First-principles data

According to r2SCAN+U and HSE06, LaCrO3 (space group Pnma) has a vibrational frequency with the highest IR intensity of 401 1/cm, an intensity of the strongest infrared line of 818 km/mol, a sum of infrared (IR) band intensities of 5047 km/mol and a highest longitudinal-optic (LO) polar mode frequency of 718 1/cm. At the r2SCAN level, Cu₂HgSiSe₂S₂ (space group No. 42) shows a vibrational frequency with the highest IR intensity of 465 1/cm, an intensity of the strongest infrared line of 777 km/mol, a sum of infrared (IR) band intensities of 2215 km/mol and a highest longitudinal-optic (LO) polar mode frequency of 493 1/cm. At the r2SCAN level, LaCrO₄(OH) (space group No. 14) shows a vibrational frequency with the highest IR intensity of 952 1/cm, an intensity of the strongest infrared line of 638 km/mol, a sum of infrared (IR) band intensities of 5774 km/mol and a highest longitudinal-optic (LO) polar mode frequency of 3718 1/cm. At the r2SCAN+rVV10 and r2SCAN level, Au₂O(SeO₃)₂ (space group No. 32) shows a vibrational frequency with the highest IR intensity of 658 1/cm, an intensity of the strongest infrared line of 2661 km/mol, a sum of infrared (IR) band intensities of 6434 km/mol and a highest longitudinal-optic (LO) polar mode frequency of 811 1/cm. At the r2SCAN level, InNb₃(PO₄)₆ (space group No. 146) shows a vibrational frequency with the highest IR intensity of 902 1/cm, an intensity of the strongest infrared line of 9549 km/mol, a sum of infrared (IR) band intensities of 51953 km/mol and a highest longitudinal-optic (LO) polar mode frequency of 1288 1/cm. At the r2SCAN level, SrGe₃S₄ (space group No. 6) shows a vibrational frequency with the highest IR intensity of 198 1/cm, an intensity of the strongest infrared line of 1078 km/mol, a sum of infrared (IR) band intensities of 4019 km/mol and a highest longitudinal-optic (LO) polar mode frequency of 361 1/cm. At the r2SCAN+rVV10 and r2SCAN level, rubidium disulfide (Rb₂S₂) (space group No. 189) shows a vibrational frequency with the highest IR intensity of 151 1/cm, an intensity of the strongest infrared line of 133 km/mol, a sum of infrared (IR) band intensities of 308 km/mol and a highest longitudinal-optic (LO) polar mode frequency of 192 1/cm. At the r2SCAN and PBEsol+U level, Ag₂CrS₂F (space group No. 164) shows a vibrational frequency with the highest IR intensity of 288 1/cm, an intensity of the strongest infrared line of 1177 km/mol, a sum of infrared (IR) band intensities of 1832 km/mol and a highest longitudinal-optic (LO) polar mode frequency of 342 1/cm. According to r2SCAN, Zn(OH)F (space group Pnma) has a vibrational frequency with the highest IR intensity of 3684 1/cm, an intensity of the strongest infrared line of 503 km/mol, a sum of infrared (IR) band intensities of 1586 km/mol and a highest longitudinal-optic (LO) polar mode frequency of 3719 1/cm. According to r2SCAN+rVV10 and r2SCAN, Cd₂Zn₂Te₃Se (space group No. 5) has a vibrational frequency with the highest IR intensity of 171 1/cm, an intensity of the strongest infrared line of 276 km/mol, a sum of infrared (IR) band intensities of 1152 km/mol and a highest longitudinal-optic (LO) polar mode frequency of 219 1/cm. At the r2SCAN+rVV10 and HSE06 level, Pd₂AuF₆ (space group No. 12) shows a vibrational frequency with the highest IR intensity of 517 1/cm, an intensity of the strongest infrared line of 977 km/mol, a sum of infrared (IR) band intensities of 1855 km/mol and a highest longitudinal-optic (LO) polar mode frequency of 598 1/cm. At the r2SCAN+rVV10 and r2SCAN level, In3AlSb4 (space group I-42m) shows a vibrational frequency with the highest IR intensity of 295 1/cm, an intensity of the strongest infrared line of 383 km/mol, a sum of infrared (IR) band intensities of 1190 km/mol and a highest longitudinal-optic (LO) polar mode frequency of 309 1/cm.